[PBE+D3(BJ)] ZnSnAsSb [R3m]: N(E) within ~0.4 eV of E_F = 0.079 states/eV per atom
[PBE] PtPdSi2 [Pmc21]: N(E) within ~0.4 eV of E_F = 0.278 states/eV per atom
[r2SCAN] In3NPAs [P3m1], neutral point defect V_As, 24-atom cell: N(E) within ~0.4 eV of E_F = 0.136 states/eV per atom
[PBE] Li3FeN2 (lithium nitridoferrate(III)) [C2/c], point defect Ag_Li (next to 2 Fe, 4 Li and 4 N), 1 in 12: N(E) within ~0.4 eV of E_F = 0.388 states/eV per atom, electron spin polarization in an energy window around E_F = -31.84 %, total spin magnetic moment of the cell = 3.961 μB, largest atomic spin magnetic moment = 1.211 μB
[BLYP] FeSi-type ZrSb, (001) face, 11.2 Å film: N(E) within ~0.4 eV of E_F = 0.599 states/eV per atom
[PBE+D3(BJ)] PtTe2 [P-3m1], Sb substituting for Te, 8.33% Sb: N(E) within ~0.4 eV of E_F = 0.343 states/eV per atom
[PBE] ZrWC [P3m1], Y substituting for Zr, 1 in 9: N(E) within ~0.4 eV of E_F = 0.619 states/eV per atom
[PBEsol] ZrTiN2 [P-6m2], neutral point defect O_i, 36-atom cell: N(E) within ~0.4 eV of E_F = 0.284 states/eV per atom